Simulation summary

Crystal  Case  Method  Remark  Fermi contact term of the ⁶⁹Ga nucleus [MHz]  ⁶⁹Ga principal HFCC (smallest in magnitude) [MHz]  Intermediate-magnitude principal component of the gallium-69 hyperfine interaction [MHz]  Largest-magnitude principal value of the ⁶⁹Ga hyperfine tensor [MHz]
InGaZnO₄ in a low-density amorphous state at 4.75 g/cm³  Ga atom (neighbours O at 1.81, 1.82 and 1.87 Å; nearest metal In at 2.81 Å; 1.85 Å from the defect) with the most spin in its sphere at an O vacancy (charge +1; the missing O was bonded to 2 In and 1 Ga; nearest metals Ga at 1.8 Å, In at 2.1 Å, Zn at 3.3 Å, In at 3.5 Å and In at 3.7 Å)  HSE06 on r2SCAN geometries  not checked against measurements; a learned potential made the glass; this method's Ga and In couplings were 30 to 70% too small in two measured radicals; the isotropic part lacks core polarization; this form is never the stable one in HSE06  1015  958  960  1125
amorphous Ga2O3  Ga atom (neighbours O at 1.93, 1.98, 2.02 and 2.03 Å; nearest metal Ga at 2.72 Å; 1.66 Å from the defect) with the most spin in its sphere at an O vacancy (charge +1; the missing O was bonded to 3 Ga; nearest metals Ga at 1.7 Å, Ga at 1.7 Å, Ga at 2.5 Å, Ga at 3.1 Å and Ga at 3.1 Å)  LAK on r2SCAN geometries  not checked against measurements; a learned potential made the glass; the isotropic part lacks core polarization; this form is never the stable one in HSE06  2113  2055  2057  2228
gallium zinc oxide (amorphous, 5 Ga per 1 Zn)  Ga atom (neighbours O at 1.90, 1.91, 1.93, 1.95 and 1.96 Å; nearest metal Ga at 2.89 Å; 4.76 Å from the defect) at an O vacancy holding one H (charge 0; as H on metal; the missing O was bonded to 2 Ga and 1 Zn; nearest metals Ga at 1.9 Å, Ga at 2.0 Å, Zn at 2.3 Å, Ga at 3.2 Å and Ga at 3.3 Å)  LAK on r2SCAN geometries  not checked against measurements; a learned potential made the glass; it may ionize in a larger cell; the isotropic part lacks core polarization; this form is never the stable one in HSE06  47.3  46.3  46.8  48.6